Computed values

Mg2TeH2 (No. 139) was studied in MS2, where its density of states N(E) averaged over approximately EF ± 0.2 eV equals 0.121 states/eV per atom.
Zr5Ir (No. 65) (on the lattice of Nb5Ir) was studied in r²SCAN+SOC, where its density of states N(E) averaged over approximately EF ± 0.2 eV equals 1.111 states/eV per atom.
IrAg2CuAl4 (No. 156) (+1.6% uniaxial strain along [11-20], other dimensions held) was studied in DFT-PBEsol, where its density of states N(E) averaged over approximately EF ± 0.2 eV equals 0.239 states/eV per atom, its strain-induced change in total energy equals 2.560 meV atom⁻¹ and its uniaxial stress σ (positive in tension) equals 3.194 GPa.
Within WC, Hf4RhZn (No. 123) (+3% biaxial strain in the (001) plane) is found to have a density of states N(E) averaged over approximately EF ± 0.2 eV of 0.642 states/eV per atom.
Ni3S (No. 63) (+3% biaxial strain in the (001) plane) was studied in DFT-PBEsol, where its density of states N(E) averaged over approximately EF ± 0.2 eV equals 1.148 states/eV per atom, its strain-induced change in total energy equals 13.23 meV atom⁻¹ and its average in-plane stress (tensile positive) equals 6.097 GPa.
Si2CGe (No. 186) (-2.25% biaxial strain in the (0001) plane, other dimensions held) was studied in DFT-r2SCAN, where its density of states N(E) averaged over approximately EF ± 0.2 eV equals 0.177 states/eV per atom, its strain-induced change in total energy equals 12.68 meV atom⁻¹ and its average in-plane stress (tensile positive) equals -6.308 GPa.
CaPdCuGa2 (No. 119) was studied in DFT-HSE06, where its density of states N(E) averaged over approximately EF ± 0.2 eV equals 0.353 states/eV per atom.
Within DFT (LDA), CrGe2 (No. 139) is found to have a density of states N(E) averaged over approximately EF ± 0.2 eV of 0.212 states/eV per atom, an average Fermi velocity of 2.297 10⁵ m/s, a G_VRH of 132.0 GPa, an aggregate Young's modulus Y (VRH) of 313.5 GPa, an elastic constant C11 of 309.5 GPa and an elastic constant C12 of 105.9 GPa.
Within DFT (LDA), CoCuPt8 (No. 65) is found to have a density of states N(E) averaged over approximately EF ± 0.2 eV of 1.672 states/eV per atom, a DOS spin polarization near EF of -16.65 % and a maximum site-projected spin moment of 1.762 μB.
Within rev-vdW-DF2, TaWSe3Te (No. 156) is found to have a density of states N(E) averaged over approximately EF ± 0.2 eV of 0.564 states/eV per atom.
Within DFT-PBEsol, La2NCl (No. 166) (on the lattice of La2CCl) is found to have a density of states N(E) averaged over approximately EF ± 0.2 eV of 0.314 states/eV per atom, an average Fermi velocity of 3.657 10⁵ m/s, an unscreened plasma energy averaged over polarisation directions of 2.478 eV, an in-plane Drude plasma frequency of 2.989 eV, a direction-averaged ρλ of 40.55 10⁻¹⁶ Ω m² and a basal-plane ρλ of 28.55 10⁻¹⁶ Ω m².
Within mBEEF, niobium ditelluride (No. 160) is found to have a density of states N(E) averaged over approximately EF ± 0.2 eV of 0.905 states/eV per atom and an average Fermi velocity of 2.666 10⁵ m/s.